Q: What does RPBE + a Boltzmann size-effect model give for C15 Al2Y (orientation-averaged, single crystal, diffuse surface scattering (p = 0)) (remark: not checked against measurements; its bulk resistivity comes from a calculation that missed its lab check)?
A: The thin-film resistivity at 295 K (5 nm thick) is 49.7 μΩ cm, the thin-film resistivity at 295 K (10 nm thick) is 40.5 μΩ cm, the thin-film resistivity at 295 K (20 nm thick) is 35.7 μΩ cm and the thin-film resistivity at 295 K (50 nm thick) is 33.0 μΩ cm.

Q: What does r²SCAN + a Boltzmann size-effect model give for CrB-type calcium monosilicide (monocrystalline with (101) top facet, current flow in the plane of that facet and normal to [10-1], zero surface specularity) (remark: not checked against measurements; its bulk resistivity comes from a calculation that missed its lab check)?
A: The thin-film resistivity at 295 K (5 nm thick) is 133 μΩ cm, the thin-film resistivity at 295 K (10 nm thick) is 99.5 μΩ cm and the thin-film resistivity at 295 K (20 nm thick) is 81.6 μΩ cm.

Q: What does r²SCAN + a Boltzmann size-effect model give for CsCl-type AgZn ((111) single crystal, transport along [10-1], fully diffuse surface scattering (p = 0)) (remark: not checked against measurements; its bulk resistivity comes from a calculation that missed its lab check)?
A: The thin-film resistivity at 295 K (5 nm thick) is 14.6 μΩ cm, the thin-film resistivity at 295 K (10 nm thick) is 10.0 μΩ cm and the thin-film resistivity at 295 K (20 nm thick) is 7.57 μΩ cm.

Q: What does r²SCAN + a Boltzmann size-effect model give for NaTl-type LiZn in Fd-3m, No. 227 (monocrystalline with (001) top facet, current flow in the plane of that facet and normal to [110], zero surface specularity) (remark: not checked against measurements; its bulk resistivity comes from a calculation that missed its lab check)?
A: The thin-film resistivity at 295 K (5 nm thick) is 15.8 μΩ cm, the thin-film resistivity at 295 K (10 nm thick) is 11.7 μΩ cm and the thin-film resistivity at 295 K (20 nm thick) is 9.40 μΩ cm.

Q: What does r²SCAN + a Boltzmann size-effect model give for Cu3Sn in P63/mmc ((10-10) top surface, current in that plane and perpendicular to [0001], single crystal with fully diffuse surfaces) (remark: not checked against measurements; its bulk resistivity comes from a calculation that missed its lab check)?
A: The thin-film resistivity at 295 K (5 nm thick) is 15.1 μΩ cm, the thin-film resistivity at 295 K (10 nm thick) is 11.6 μΩ cm and the thin-film resistivity at 295 K (20 nm thick) is 9.63 μΩ cm.

Task: estimate the PBEsol + a Boltzmann size-effect model result for MoPt2 in Immm, No. 71 (monocrystalline with (010) top facet, current flow in the plane of that facet and normal to [100], zero surface specularity) (remark: not checked against measurements; its bulk resistivity comes from a calculation that missed its lab check; the lattice has imaginary phonons at 295 K in one or more functionals).
Answer: thin-film resistivity at 295 K (5 nm thick) 42.7 μΩ cm, thin-film resistivity at 295 K (10 nm thick) 33.9 μΩ cm and thin-film resistivity at 295 K (20 nm thick) 29.2 μΩ cm

Task: estimate the r²SCAN + a Boltzmann size-effect model result for L12 ScPd3 in Pm-3m, No. 221 (monocrystalline with (001) top facet, current flow in the plane of that facet and normal to [100], zero surface specularity) (remark: not checked against measurements; its bulk resistivity comes from a calculation that missed its lab check).
Answer: thin-film resistivity at 295 K (5 nm thick) 19.4 μΩ cm, thin-film resistivity at 295 K (10 nm thick) 15.2 μΩ cm and thin-film resistivity at 295 K (20 nm thick) 13.0 μΩ cm

Task: estimate the r²SCAN + a Boltzmann size-effect model result for Al5Mo in R-3c, No. 167 ((11-20) single crystal, transport along [1-100], fully diffuse surface scattering (p = 0)) (remark: not checked against measurements; its bulk resistivity comes from a calculation that missed its lab check).
Answer: thin-film resistivity at 295 K (5 nm thick) 40.7 μΩ cm, thin-film resistivity at 295 K (10 nm thick) 31.1 μΩ cm and thin-film resistivity at 295 K (20 nm thick) 25.8 μΩ cm